First-principles data

formula & symmetry & system & theory & remark & result \\
\hline
CdAl5O8 & F-43m & - & r2SCAN, from the optical spectrum & - & plasma energy of the free electrons 3.01 eV \\
Th$_{2}$AsTe & R$\bar{3}$m, no. 166 & - & isotropic Eliashberg theory in PBEsol & - & superconducting temperature by isotropic Eliashberg theory 0.0 K \\
Sc$_{4}$GeSe$_{2}$ & Cmcm, no. 63 & - & DFT-r2SCAN & - & density 4.59 g/cm³; energy above competing phases 80 meV/atom; cohesive energy 4.90 eV/atom; states at Fermi level 0.65 per eV per atom \\
Li$_{4}$MgAu & P3m1, no. 156 & - & DFT-r2SCAN & - & volume 17.3 Å³/atom \\
HgNb$_{2}$Te$_{4}$ & P3m1, no. 156 & - & r2SCAN+rVV10 & - & volume 29.2 Å³/atom \\
Mg$_{2}$VWO$_{6}$ & P1, no. 1 & - & r2SCAN+U+rVV10 & - & formation energy -2.60 eV/atom \\
Sc5Te8 & C2/m & - & r2SCAN+rVV10 & - & calculated band gap 0.00 eV \\
Ag$_{2}$CdSnTe$_{4}$ & I$\bar{4}$2m, no. 121 & - & r2SCAN+rVV10 & - & volume 33.3 Å³/atom \\
Zn$_{2}$SiS$_{4}$ & I$\bar{4}$2m, no. 121 & - & B3LYP & - & formation energy -0.89 eV/atom \\
CaZn4Se5 & P3m1 & - & DFT-HSE06 & - & formation energy -1.06 eV/atom \\
BaSr$_{2}$Y$_{2}$Cu$_{2}$PtO$_{10}$ & Cm, no. 8 & temperature: 300, mass of: Ba, mass: 87.6 & Boltzmann equation in the hybrid HSE06, with Ba's mass set to 87.6 & without scattering by spins & lattice thermal conductivity along b at 300 K by the Boltzmann equation in HSE06, with one element's mass changed 2.44 W/(m K); lattice thermal conductivity along c at 300 K by the Boltzmann equation in HSE06, with one element's mass changed 2.23 W/(m K) \\
Ce$_{3}$Sn & Pm$\bar{3}$m, no. 221 & - & DFT-r2SCAN & - & formation energy -0.52 eV/atom \\
Be$_{4}$WO$_{7}$ & F$\bar{4}$3m, no. 216 & - & DFT-r2SCAN & - & net magnetic moment 0.00 μB/atom \\
Zr$_{2}$V$_{3}$Ni & P6$_{3}$/mmc, no. 194 & - & DFT-r2SCAN & - & spin polarisation of the current, negative for the minority spin 0.00 %; lowest plasma frequency of any direction 2.11 eV; highest plasma frequency of any direction 3.12 eV; resistivity times mean free path 18.9 10⁻¹⁶ Ω m²; resistivity times mean free path, along the best axis 12.5 10⁻¹⁶ Ω m²; resistivity times mean free path, along the worst axis 25.5 10⁻¹⁶ Ω m² \\
Cu$_{2}$HgSnTeSe$_{3}$ & Cm, no. 8 & - & r2SCAN+rVV10 & - & width of the hyperbolic range of photon energy 0.00 eV; chroma C* 2; lightness L* 62; redness a* -1; yellowness b* 2; share of sunlight that a flat surface absorbs 66 % \\
Ga$_{2}$Al$_{4}$O$_{9}$ & P$\bar{3}$c1, no. 165 & - & r2SCAN with independent particles and HSE06's gap, at long wavelengths & - & long-wave birefringence by independent particles 0.018; long-wave refractive index by independent particles 1.78 \\
Rh$_{2}$SnSb & Pmc2$_{1}$, no. 26 & - & r2SCAN+rVV10 & - & density 10.11 g/cm³; energy above competing phases -22 meV/atom; cohesive energy 5.05 eV/atom; states at Fermi level 0.17 per eV per atom \\
MgHfN$_{2}$ & R$\bar{3}$m, no. 166 & bands: hse06, direction: fastest, kelvin: 300, field: 300, length: 50 & ensemble Monte Carlo (on r2SCAN's valleys corrected by HSE06) & - & maximum drift velocity of electrons 2.12 10⁷ cm/s; field at which electrons reach 90% of their maximum velocity 340 kV/cm; field at the electrons' peak velocity 520 kV/cm; fall of the electrons' velocity between the field of its maximum and twice that field 22 %; drift velocity of electrons at 300 kV/cm 1.82 10⁷ cm/s; mean energy of electrons at 300 kV/cm 0.126 eV \\
Ag$_{2}$HgSiTe$_{2}$Se$_{2}$ & C2, no. 5 & - & r2SCANh & - & volume 28.3 Å³/atom \\
Y3Si6N11 & P4bm & - & DFT-HSE06 & - & calculated band gap 4.31 eV \\
orthorhombic lanthanum lutetium oxide & - & - & DFT-r2SCAN & - & lattice thermal conductivity in its best direction at 300 K by the Boltzmann equation in r2SCAN 2.82 W/(m K) \\
silver orthosilicate & P4$_{2}$/n, no. 86 & - & AMSET without the carriers' screening of phonons (r2SCAN's bands fitted to HSE06's, with spin-orbit coupling) & - & share of polar phonons in the pure crystal's scattering of holes at 600 K 96 %; ratio of the best axis's peak power factor with holes at 600 K by AMSET to the worst axis's at that doping 1.6; peak power factor with holes at 600 K by AMSET along the best axis 6.3 μW/(cm K²); conductivity with 10¹⁹ holes per cm³ at 600 K by AMSET 6 S/cm; mobility with 10¹⁹ holes per cm³ at 600 K by AMSET 4 cm²/(V s) \\
(211)-oriented YNi$_{4}$Ge$_{2}$ surface & P4$_{2}$/mnm, no. 136 & no spin & DFT-r2SCAN & - & work function 4.19 eV \\
Li$_{2}$VF$_{4}$ & Imma, no. 74 & - & r2SCAN+U & - & Debye mean of the sound speeds 3.23 km/s; highest sound speed in any direction 5.81 km/s; lowest sound speed in any direction 2.58 km/s; acoustic impedance of a polycrystal 17.6 MRayl; least lattice thermal conductivity at 300 K by Cahill's model 1.13 W/(m K) \\